With r2SCAN, we obtain for a Zn atom (bonded to 5 O; 3.26 Å from the defect) at an O vacancy holding one H (charge +1; as H on metal; the missing O was bonded to 2 Ga and 2 Zn; nearest metals Ga at 1.8 Å, Ga at 1.9 Å, Zn at 2.6 Å, Zn at 3.3 Å and Zn at 3.6 Å) in amorphous InGaZnO4 of low density (5.24 g/cm³) (remark: such values missed their lab check; a learned potential made the glass) a ⁶⁷Zn quadrupolar coupling constant C_Q of 9.7 MHz and a quadrupolar asymmetry parameter η_Q of 0.46.
Calculations on the gas-phase dissociative ionization e⁻ + NMe2Pr → nPr⁺ (rearranged) + NMe2 + 2 e⁻ (parent molecule: N,N-dimethylpropylamine) with PBE0-D3(BJ)//ωB97X-D3(BJ) yield a 0 K thermochemical limit for the reaction of 10.32 eV.
Calculations on an In atom (neighbours O at 2.11, 2.13, 2.16, 2.18 and 2.34 Å; nearest metal Zn at 2.96 Å; 2.08 Å from the defect) with the most spin in its sphere at an O vacancy (charge +1; the missing O was bonded to 3 In and 1 Zn; nearest metals In at 2.1 Å, Zn at 2.2 Å, In at 2.2 Å, In at 2.6 Å and Ga at 3.3 Å) in In-Ga-Zn oxide (amorphous, 2:1:1 metal atomic ratio) with LAK on r2SCAN geometries (remark: a learned potential made the glass; it may ionize in a larger cell; this form is never the stable one in HSE06) yield a N_s↑ − N_s↓ in the atom's PAW sphere of 0.056 electrons, a p contribution to the atom's net spin in its projector augmented-wave (PAW) sphere of 0.041 electrons and a local d spin magnetization in the PAW sphere of 0.007 electrons.
With rev-vdW-DF2, we obtain for Ta4N5 [I4/m] (remark: not checked against measurements) a ΔH_f of -1.24 eV/atom.
With HSE06, we obtain for the V_N–Fe_Ga pair in gallium mononitride (charge +2, spin 2, about Cs symmetry, nucleus: Fe with 3 N at 1.93 Å, part of the defect and with the most spin) a N↑ − N↓ in the atom's Voronoi cell of 3.753 electrons, a N_s↑ − N_s↓ in the atom's PAW sphere of 0.018 electrons, a l = 1 component of the spin population in the atom's PAW sphere of 0.064 electrons and a d-projected spin magnetization within the atom's PAW sphere of 3.653 electrons.
With r2SCAN+rVV10, we obtain for SiMe3(NMe2) adsorbed on dried amorphous SiO2, with strained, exposed Si and 1.4 free OH per nm² (undissociated, 0.69 molecules/nm²) (remark: one small patch, and a learned potential made the glass; the surface is metastable, as it has a lower form) a min. d(N–Si), adsorbate N to surface Si of 1.94 Å, a maximum adsorption-induced Si–N bond length change of 0.133 Å, a maximum adsorption-induced C–N bond length change of 0.054 Å and a maximum adsorption-induced Si–C bond length change of -0.022 Å.
Calculations on YPt2Sn [P63/mmc] (r2SCAN structure) with r2SCAN yield a Fermi velocity averaged over the Fermi surface of 6.88 ×10⁵ m/s.
Calculations on interstitial H near the interface of Si3N4 on the polar faces of GaN (in Si3N4 (amorphous), d = 0.9 Å from interface 2 with GaN(000-1), N face, bonded to 1 N and to 1 Si in charge states +1 and -1, respectively) with r2SCAN (remark: one site in one model; a metastable level in HSE06; the same calculation in HSE06 missed its lab check) yield a thermodynamic charge-state transition energy (0/-1) from the valence band top of GaN of 0.78 eV.
Calculations on a T-phase (P42/nmc) Hf0.5Zr0.5O2 (112) film with 8 layers of metal ions and vacuum on both sides (indexed with a = 3.6 Å, b = 3.6 Å, c = 5.2 Å, alternating Hf/Zr planes, +1.5% in-plane biaxial strain, unpassivated) with HSE06 on r2SCAN+rVV10 geometries (remark: not checked against measurements; it may have no barrier to the lower form; only metastable; the k-mesh can miss a band edge) yield an average ionization potential of the two surfaces of 6.96 eV, a mean electron affinity of the two faces of 2.01 eV and a theoretical VBM–CBM gap (counting any surface states) of 4.95 eV.
With ωB97M-V//r2SCAN+rVV10, we obtain for the reaction Cl* + B2H6 → H* + B2H5Cl on Si(100)-(2×1), with one Cl on each dimer atom (1.18 nm² cell) (remark: r2SCAN+rVV10 missed its lab check on barriers) an activation barrier from the adsorbed state of 2.06 eV and an apparent barrier (transition state vs. separated reactants) of 1.85 eV.
Calculations on the reaction Si-H + H2O → Si-OH + H2 of one molecule with one Si-H bond in hydrogenated amorphous silicon nitride (SiN:H) with 20% H (modelled as Si44N62H26) (at one 1.48 Å bond picked for a low product, with the attacked Si bonded to 1 H and 3 N, and the leaving H to 1 Si) with r2SCAN+rVV10 (remark: the glass is a bond-switching model) yield a ΔE_ZPE (free gas + empty glass → pre-reactive complex) of 0.07 eV, a zero-point energy (ZPE) contribution to the transition state energy, referenced to the isolated molecule and the empty glass of -0.04 eV and a ΔZPE of reaction (free gas + empty glass → reacted glass + gas-phase by-product) of -0.14 eV.
With r2SCAN+rVV10, we obtain for a Pbcn HfO2 (001) slab in vacuum (6 cation layers) (clean slab, indexed to a 4.9 × 5.7 × 5.2 Å bulk cell) (remark: not checked against measurements) a surface stress σ_s parallel to the 4.90 Å side of the cell (+ tensile, − compressive) of 1.12 N/m, a surface stress ⊥ 4.90 Å cell edge (+ tensile, − compressive) of -1.14 N/m and an unsigned shear surface stress along the cell's 4.90 Å side of 0.01 N/m.
Calculations on the F_O defect in sapphire (aluminum(III) oxide) (energetically preferred configuration in each charge state) with HSE06 (remark: not checked against measurements) yield a ΔE_f (q = -1, E_F = E_VBM) at a hydrostatic volume change ΔV/V_0 = -1.5% of 180 meV, a ΔE_f (q = -1, E_F = E_VBM) at a hydrostatic volume change ΔV/V_0 = +1.5% of -185 meV, a strain-induced shift in formation energy under -2% in-plane biaxial strain on (001), q = -1, E_F = E_VBM of 380 meV, a strain-induced shift in formation energy under +2% in-plane biaxial strain on (001), q = -1, E_F = E_VBM of -678 meV, a ΔE_form (-1% strain, uniaxial stress ∥ [100], q = -1, E_F at VBM, most stable orientation) of 24 meV and a ΔE_form (+1% strain, uniaxial stress ∥ [100], q = -1, E_F at VBM, most stable orientation) of -181 meV.
Calculations on the 54 In atoms in indium gallium oxide (amorphous, 3 In per 1 Ga) (pristine structure from quench run 1) with r2SCAN (remark: not checked against measurements; a learned potential made the glass) yield an In 1s XPS binding energy shift from the all-In average (initial-state approximation, mean of the 20 sites coordinated to 5 O) of 0.04 eV and an In 1s XPS binding energy shift from the all-In average (initial-state approximation, mean of the 31 sites coordinated to 6 O) of -0.06 eV.
Calculations on hydrogen interstitial (H_i) in amorphous In-Zn oxide with In:Zn = 1:5 (number of atoms: 150, sample index: 4, Fermi level: CBM, reference: ½H2) with HSE06 (remark: a learned potential made the glass; not checked against measurements; includes a lasting rearrangement of the glass) yield a minimum E_form over sites (q = -1, hydroxyl next to 2 trapped electrons) of 0.44 eV.
With ωB97M-V//ωB97X-D3(BJ), we obtain for gaseous AlMe2(NEt2) (name: (diethylamido)dimethylaluminium) a N 2p character of the orbital vacated on vertical ionization of 71 %, a C 2p character of the orbital vacated on vertical ionization of 11 %, a H 1s character of the orbital vacated on vertical ionization of 8 %, an Al 3p character of the orbital vacated on vertical ionization of 6 % and an RMS radius of the orbital vacated by vertical ionization of 1.6 Å.